First-principles data

CsCl-type InY | RPBE + Boltzmann transport with electron-phonon scattering (remark: the same calculation in r2SCAN missed its lab check) | phonon-limited resistivity at 295 K 28.4 μΩ cm | electron mean free path at 295 K, as ρλ over the phonon-limited resistivity 7.19 nm
hydroxylated (101) surface of α-cristobalite SiO₂, 4.9 OH nm⁻², all single silanols, reaction O-SiH3* + H2O + H2O → O-SiH2(OH)* + H2 + H2O (co-reactant's ligand exchange; following O-H* + SiH3(NiPr2) → O-SiH3* + HNiPr2; the grafted Si is bonded to one O of the surface), 1.63 nm² cell | HSE06-D3(BJ)//r2SCAN+rVV10 (remark: r2SCAN+rVV10 missed its lab check on barriers; a higher saddle may lie on the way) | activation barrier (from the adsorbed state) 1.35 eV | transition-state energy (relative to the separated reactants) -0.02 eV | reverse barrier (from the adsorbed products) 1.66 eV
low-density amorphous InGaZnO₄ (5.53 g/cm³), O atom (bonded to 1 In, 2 Ga and 1 Zn; 3.41 Å from the defect) at interstitial H (charge +1; as a hydroxyl; nearest metals Zn at 2.5 Å, In at 2.6 Å, Zn at 2.6 Å, Ga at 2.7 Å and Zn at 2.9 Å) | LAK on r2SCAN geometries (remark: such values missed their lab check; a learned potential made the glass; the structure isn't a minimum in HSE06; includes a lasting rearrangement of the glass) | quadrupole coupling C_Q of ¹⁷O 2.03 MHz
cobalt monosilicide [P2₁3, no. 198], randomly distributed substitutional Ge on Si sites, 6.2 per 100 lattice sites, or 12% of the Si sites | PBEsol | density of states at the Fermi level 0.18 states/(eV atom)